Computed values

When the (112̄0) face of PbHfO₃ (R3c) is calculated with r2SCAN meta-GGA, the specific surface energy is 1.28 J/m^2. When CsCl₂F (R3m) (wavelength: 193) is calculated with HSE06 with independent particles, the HSE06 high-frequency dielectric constant in the independent-particle approximation is 3.04. When the (20-21) surface of Ni4SiB (P-6) (no spin) is calculated with r2SCAN meta-GGA, the specific surface energy is 2.34 J/m^2. When Sr₂RuC₁₈H₁₈Cl₆ (P3̄) is calculated with r2SCAN+rVV10, the modulus of rigidity is 33 GPa and the Young's modulus is 79 GPa. We ran r2SCAN meta-GGA on Ti4Be5Si3 (Pm) (spin-orbit: if heavy) and found that its phonon-limited resistivity at room temperature along the most conductive direction (r2SCAN, with any spin-orbit correction) is 17.55 micro-ohm cm, its maximum-to-minimum directional resistivity ratio from r2SCAN with any spin-orbit coupling correction is 3.74, its electrical resistivity due to phonon scattering at 77 K in the Ziman approximation, using r2SCAN with any correction for spin-orbit interaction is 2.35 micro-ohm cm, its phonon-limited temperature coefficient of resistivity α (300 K) is 0.443 % per K, its Drude momentum relaxation time of electrons at room temperature in r2SCAN, with any spin-orbit coupling correction included is 14.1 fs and its r2SCAN plasma energy including any spin-orbit correction is 3.24 eV. We ran Boltzmann equation in PET-MAD, on a structure that the potential relaxed and DFT didn't on ZnGa₂ON₂ (P3m1) (temperature: 300, grain: 20) and found that its κ_C/(κ_P + κ_C) at room temperature (phonon BTE, ML potential) is 0.56 %, its four-phonon scattering rate normalized to the total rate for heat-carrying phonons at room temperature (BTE with MLP force constants) is 5.6 %, its cutoff MFP giving half of the total lattice thermal conductivity at room temperature by the BTE with a machine-learned force field is 215.6 nm, its phonon thermal conductivity along a at room temperature from the BTE with MLIP force constants is 70.10 W/m-K, its lattice thermal conductivity κ_b at room temperature from BTE calculations with an ML potential is 70.10 W/m-K and its MLIP-based BTE lattice thermal conductivity along c at room temperature is 56.60 W/m-K. We ran r2SCAN meta-GGA on TiFe₅Si₄ (R3̄m) and found that its modulus of rigidity is 164 GPa and its Young's modulus is 409 GPa. We ran r2SCAN meta-GGA on the (011̄2) face of Hg₂In₄Pb₃ (P3̄m1) and found that its specific surface energy is 0.32 J/m^2. When LaRu₂Ga₂B (P4/mmm) is calculated with DFT (PBEsol), the magnetic moment per atom is 0.00 μB/atom. When HgCdAs₂P₂ (C2) is calculated with r2SCAN+rVV10, the magnetic moment per atom is 0.00 μB/atom. We ran HSE06 hybrid DFT on defect chalcopyrite MnGa₂S₄ and found that its formation energy from the elements is -0.93 eV per atom. We ran Boltzmann equation in r2SCAN on Lu2Sn2O7 (Fd-3m) and found that its r2SCAN BTE coherent share of κ_lat at room temperature is 25.20 %, its ratio of κ_L in the most conductive direction to that in the least conductive at room temperature (Boltzmann transport, r²SCAN) is 1.00, its lattice thermal conductivity along the least conductive direction at room temperature (r2SCAN) is 2.30 W/m-K, its mean ratio of phonon line width to phonon frequency at room temperature (DFT-BTE, r2SCAN) is 5.55 % and its mean κ_lat at room temperature obtained by solving the phonon Boltzmann equation with r2SCAN force constants is 2.33 W/m-K. We ran r2SCAN0 on Rb₃ReO₅ (P1̄) (remark: without LO-TO splitting) and found that its ω_max(Γ) is 932 cm-1. We ran HSE06 hybrid DFT on LiBiS2 (R-3m) and found that its calculated direct gap E_g^dir is 2.02 eV. We ran r2SCAN meta-GGA on TmZr₆N₈ (Fm3̄m) (remark: 4f moments left out) and found that its magnetic moment per atom is 0.00 μB/atom. When Mg₂CuAgSb₂ (I4̄c2) is calculated with HSE06 hybrid DFT, the calculated energy gap is 0.20 eV.